First-principles data

Crystal	Symmetry	Case	Theory	Remark	Ionization energy [eV]
Rb2CdZn2O4	C2/m	(110) surface, 9.8 Å film	r2SCAN+D4	-	4.20
AuPS2	No. 6	2D form, 3-layer	rev-vdW-DF2	doubtful	4.77
GaIn2As3(100) surface	No. 36	4.1 Å thick film	rev-vdW-DF2	-	5.29
RhLiKF6(11-20) surface	No. 149	7.8 Å thick film	HSE06	-	7.89